DFT results

Q: What does r²SCAN give for a Zn atom (bonded to 4 O; 2.27 Å from the defect) at an O vacancy (charge +2; the missing O was bonded to 2 In, 1 Ga and 1 Zn; nearest metals Zn at 2.3 Å, Ga at 2.3 Å, In at 2.4 Å, In at 2.4 Å and Zn at 3.7 Å) in a-InGaZnO<sub>4</sub> cooled at a rate of 3 × 10¹² K/s (remark: such values missed their lab check; a learned potential made the glass)?
A: The ⁶⁷Zn quadrupolar coupling constant C_Q is -28.5 MHz and the EFG asymmetry parameter η is 0.62.

Task: estimate the r²SCAN result for a Zn atom (bonded to 4 O; 3.11 Å from the defect) at an O vacancy (charge +2; the missing O was bonded to 1 Ga and 3 Zn; nearest metals Ga at 1.8 Å, Zn at 2.2 Å, Zn at 2.3 Å, Zn at 2.3 Å and Zn at 3.1 Å) in amorphous gallium zinc oxide with an atomic Ga:Zn ratio of 1:2 (remark: such values missed their lab check; a learned potential made the glass).
Answer: ⁶⁷Zn quadrupolar coupling constant C_Q 17.2 MHz and EFG asymmetry parameter η 0.87